r²SCAN+U predicts that RuVO2F6 (space group P21) has a net magnetization of 0.00 μ_B/atom.
r²SCAN+rVV10 predicts that SrZnF4 (space group I41/a) has a formation enthalpy of -3.43 eV per atom.
HSE predicts that LiBS2O8 (space group P-4) has a calculated band-gap energy of 8.81 eV.
r²SCAN+rVV10 gives Tl2SnTe2 (space group R-3m) a formation enthalpy of -0.30 eV per atom.
r²SCAN+U predicts that Rb2MnF5 (space group Cmc21) has a formation enthalpy of -2.97 eV per atom.
r²SCAN fit to orders, Monte Carlo gives Na2MnF4 (space group P1) (transition: Curie) a Curie temperature from exchange parameters fitted to energies of magnetic configurations of 40 K.
HSE gives filled skutterudite ThRu4P12 a volume of 15.2 A^3/atom.
r²SCAN predicts that GdRu2B2 (space group Fddd) has a net magnetization of 1.40 μ_B/atom.
r²SCAN gives ZrTiSi2 (space group Pmc21) a volume of 16.3 A^3/atom.
r²SCAN gives Ta3Mn2Fe2As (space group P4mm) a formation enthalpy of 0.01 eV per atom.
r²SCAN+U predicts that SmMoO3 (space group Pnma) has a maximum altermagnetic spin splitting of 0.17 eV, an average altermagnetic spin splitting of 0.018 eV and an E(lowest non-altermagnetic order) − E(lowest altermagnetic order) of 6.5 meV per magnetic atom.
r²SCAN predicts that MnRhIr (space group Imm2) has a mass density of 14.02 g/cm³, a decomposition energy (negative if stable) of 91 meV per atom, a cohesive energy (E_coh) of 5.49 eV per atom and a DOS(EF) of 1.05 per eV per atom.
r²SCANh gives lithium molybdenum selenide (LiMo3Se3) (space group P-3) a calculated minimum direct band gap of 0.66 eV and a mass density of 5.96 g/cm³.
r²SCAN gives Nb2Mo2O11 (space group C2/m) a mass density of 4.36 g/cm³, a decomposition energy (negative if stable) of 32 meV per atom and a cohesive energy (E_coh) of 6.12 eV per atom.
HSEsol predicts that BaMg2P2 (space group P-3m1) has a formation enthalpy of -1.07 eV per atom.
r²SCAN gives LiCoSbO4 (space group Imma) a net magnetization of 0.00 μ_B/atom.